Simulation summary

harmonic transition-state theory on optB88-vdW//rev-vdW-DF2 run on surface reaction cyclo[CH(O)CHCHCHCH](ads) → Cp(ads) + O(ads) on Mo(111) (remark: the same calculation in rev-vdW-DF2 missed its lab check on barriers) finished: log10(k_f/s⁻¹) at 200 °C = 10.4, log10(k_f/s⁻¹) at 300 °C = 10.9, log10(k_f/s⁻¹) at 400 °C = 11.3, log10 of the backward rate constant in site⁻¹ s⁻¹ at 300 °C and unit coverages = -2.8
harmonic transition-state theory on RPBE//rev-vdW-DF2 run on decomposition of surface-bound CO2 to surface-bound CO and O on Rh(111) already carrying 6.0 O adatoms per nm², 1.01 nm² surface supercell (remark: the barrier may be too high, as the path starts above the reactants' lowest state; the reactant is unbound in this method, so this means little) finished: log10(k_f/s⁻¹) at 200 °C = -7.1, log10(k_f/s⁻¹) at 300 °C = -3.9, log10(k_f/s⁻¹) at 400 °C = -1.7
harmonic transition-state theory on rev-vdW-DF2 run on the reaction CF2CO* → CF2* + CO* on Ir(211) (remark: this method missed its lab check on barriers) finished: log10(k_f/s⁻¹) at 200 °C = 13.0, log10(k_f/s⁻¹) at 300 °C = 13.1, log10(k_f/s⁻¹) at 400 °C = 13.1, log10 of the backward rate constant in site⁻¹ s⁻¹ at 300 °C and unit coverages = -3.9, log10 of the reaction probability per incident gas molecule at 300 °C = 0.0
harmonic transition-state theory on RPBE//rev-vdW-DF2 run on surface reaction HCHO_ads → HCO_ads + H_ads on IrAl(110), Al/Ir termination finished: log10(k_f/s⁻¹) at 200 °C = 8.6, log10(k_f/s⁻¹) at 300 °C = 9.4, log10(k_f/s⁻¹) at 400 °C = 10.0, log10 of the backward rate constant in site⁻¹ s⁻¹ at 300 °C and unit coverages = 1.5, log10 of the reaction probability per incident gas molecule at 300 °C = -3.8
harmonic transition-state theory on rev-vdW-DF2 run on the reaction Al(N(CH3)2)3* + TiI4* → Al(N(CH3)2)3I* + TiI3* on Al-terminated Al3Ti(110) (remark: this method missed its lab check on barriers; close to its periodic image, so may depend on the cell's size; only an estimate, as no saddle converged) finished: log10 of the forward rate coefficient in s⁻¹ per surface site at 200 °C, for unit coverages of the reactants = 1.2, log10 of the forward rate coefficient in s⁻¹ per surface site at 300 °C, for unit coverages of the reactants = 3.2, log10 of the forward rate coefficient in s⁻¹ per surface site at 400 °C, for unit coverages of the reactants = 4.7, log10 of the backward rate constant in site⁻¹ s⁻¹ at 300 °C and unit coverages = 7.3
harmonic transition-state theory on RPBE//rev-vdW-DF2 run on surface reaction CH3CH2CH2CH_ads → CH3CH2CH2C_ads + H_ads on TiN(100), N/Ti termination finished: log10(k_f/s⁻¹) at 200 °C = 2.4, log10(k_f/s⁻¹) at 300 °C = 4.3, log10(k_f/s⁻¹) at 400 °C = 5.6, log10 of the backward rate constant in site⁻¹ s⁻¹ at 300 °C and unit coverages = 9.3
harmonic transition-state theory on rev-vdW-DF2 run on the reaction Si2Cl6* → SiCl2SiCl3* + Cl* on Si-terminated C54-TiSi2(111) (remark: this method missed its lab check on barriers) finished: log10(k_f/s⁻¹) at 200 °C = 8.1, log10(k_f/s⁻¹) at 300 °C = 8.9, log10(k_f/s⁻¹) at 400 °C = 9.4, log10 of the backward rate constant in site⁻¹ s⁻¹ at 300 °C and unit coverages = 0.3, log10 of the reaction probability per incident gas molecule at 300 °C = -4.3
harmonic transition-state theory on r2SCAN+rVV10//rev-vdW-DF2 run on surface reaction cyclo[C(CHCH)CH(O)CHCHCHCH](ads) → cyclo[C(CHC)CH(O)CHCHCHCH](ads) + H(ads) on Ru(10-11) (remark: the same calculation in rev-vdW-DF2 missed its lab check on barriers) finished: log10(k_f/s⁻¹) at 200 °C = 9.5, log10(k_f/s⁻¹) at 300 °C = 10.2, log10(k_f/s⁻¹) at 400 °C = 10.7, log10 of the backward rate constant in site⁻¹ s⁻¹ at 300 °C and unit coverages = 5.0
harmonic transition-state theory on rev-vdW-DF2 run on reaction SiH2Cl2* → SiH2Cl* + Cl* on Ni/Si-terminated NiSi(111) precovered with 1.9 acac per nm², 1.54 nm² cell, acac: acetylacetonate (remark: this method missed its lab check on clean surfaces' barriers) finished: log10(k_f/s⁻¹) at 200 °C = 10.9, log10(k_f/s⁻¹) at 300 °C = 11.1, log10(k_f/s⁻¹) at 400 °C = 11.3, log10 of the backward rate constant in site⁻¹ s⁻¹ at 300 °C and unit coverages = 2.6, log10(reaction probability per collision from the gas) at 300 °C, site blocking by the layer ignored = -1.1
harmonic transition-state theory on optB88-vdW//rev-vdW-DF2 run on reaction H2* → 2 H* on Al/Ni-terminated NiAl(110) precovered with 12.8 Al per nm², 0.94 nm² surface supercell (remark: the same calculation in rev-vdW-DF2 missed its lab check on clean surfaces' barriers) finished: log10(k_f/s⁻¹) at 200 °C = 0.1, log10(k_f/s⁻¹) at 300 °C = 1.7, log10(k_f/s⁻¹) at 400 °C = 2.8, log10 of the backward rate constant in site⁻¹ s⁻¹ at 300 °C and unit coverages = 3.8, log10 of the reaction probability per incident gas molecule at 300 °C = -9.7
harmonic transition-state theory on r2SCAN+rVV10//rev-vdW-DF2 run on surface step CoCl* + H* → Co* + HCl* over Si-terminated CoSi2(111) (remark: the same calculation in rev-vdW-DF2 missed its lab check on barriers) finished: log10 of the forward rate coefficient in s⁻¹ per surface site at 200 °C, for unit coverages of the reactants = 0.3, log10 of the forward rate coefficient in s⁻¹ per surface site at 300 °C, for unit coverages of the reactants = 2.6, log10 of the forward rate coefficient in s⁻¹ per surface site at 400 °C, for unit coverages of the reactants = 4.3, log10 of the backward rate constant in site⁻¹ s⁻¹ at 300 °C and unit coverages = 10.5
harmonic transition-state theory on r2SCAN+rVV10//rev-vdW-DF2 run on H loss from cyclic CH2CH2CH2CH2CH2* to cyclic CH2CH2CH2CH2CH* and adsorbed H on Al-terminated RuAl(100) (remark: the same calculation in rev-vdW-DF2 missed its lab check on barriers) finished: log10(k_f/s⁻¹) at 200 °C = -0.1, log10(k_f/s⁻¹) at 300 °C = 1.9, log10(k_f/s⁻¹) at 400 °C = 3.3, log10 of the backward rate constant in site⁻¹ s⁻¹ at 300 °C and unit coverages = 4.0, log10 of the reaction probability per incident gas molecule at 300 °C = -10.4